Calculated properties

Fe4O3F5 in Cmcm by Boltzmann equation in r²SCAN+U => relative contribution of phonon coherences to the lattice thermal conductivity at 300 K (BTE, r2SCAN+U) 12.49 %, mean relative phonon linewidth at 300 K (BTE, r2SCAN+U) 2.32 %
orthorhombic Au₂Hg in Immm by r²SCAN+rVV10 => D_calc 17.90 g/cm³, E_hull (compound itself excluded from the hull) 61 meV per atom, cohesive energy per atom 2.74 eV/atom, Fermi-level density of states 0.29 per eV per atom
GdNb3O6 in P6322 by HSE06, on the structure from r²SCAN, of the electrons alone, at long wavelengths => birefringence Δn calculated with HSE06 1.115, index of refraction calculated with HSE06 2.847
rhombohedral RaTcO₃ in R3̄m by r2SCAN meta-GGA => modulus of rigidity 54 GPa, elastic modulus 139 GPa
Ba3NbO6 in P1 by derived from displacements and Berry phases for the dielectric response (r²SCAN) => mean polar phonon frequency 114 1/cm
orthorhombic SrIn(010) in Fdd2 by r2SCAN meta-GGA => surface energy σ 0.4 J/m^2
triclinic ZrMo₆S₈ in P1 by r2SCAN meta-GGA => magnetization M 0.0 μB/atom
tetragonal Ca₃LaIr in P4/mmm by r²SCAN, for the best-conducting or the mean polarisation (remark: above a zero of ε1 at 4.07 eV that is too damped to count) => lowest plasmon energy (best-conducting or mean polarization) 9.70 eV
triclinic GeSiB₃₈As₃₈(11̄00) in P1 by r2SCAN meta-GGA (remark: may be polar) => surface energy σ 1.6 J/m^2
V2CH in P3m1 by DFT (PBEsol) => room-temperature resistivity 10 μΩ·cm
claudetite I (As₂O₃) by r²SCAN, of the electrons alone, at long wavelengths => optical anisotropy Δn 0.122, refraction index 1.938 [experiment: size of the birefringence 0.14 (claudetite, greatest minus least index), refractive index 1.92 (claudetite, at 589 nm, anisotropic crystal)]
Ba2ZrTe2Se2 in I4/mmm by r²SCAN+rVV10 => D_calc 5.48 g/cm³, cohesive energy per atom 4.88 eV/atom